| formula | symmetry | case | method | ¹³C Fermi contact term a [MHz] | axial component b of the carbon-13 hyperfine tensor (A∥ = a + 2b) [MHz] | spin density integrated over the atom's Voronoi cell [electrons] |
|---|---|---|---|---|---|---|
| 4H-SiC | P63mc | Ge on Si's site next to a vacancy of C, 4H polytype, charge +1, spin 1/2, on the hexagonal site of Si and the quasi-cubic site of C, about Cs symmetry, nucleus: C with 4 Si at 1.85 to 1.89 Å, 1.85 Å from the atom with the most spin, mean of 2 alike | DD-PBE0 on HSE06 geometries | 14.5 | 3.01 | 0.030 |
| diamond (carbon) | - | substitutional F atom (F_C), charge +2, spin 1/2, about C3v symmetry, nucleus: C with 4 C at 1.53 to 1.55 Å, 2.53 Å from the atom with the most spin, mean of 3 alike, the lower in isotropic coupling's size of 2 such | PBEsol on HSE06 geometries | 7.95 | 0.58 | 0.004 |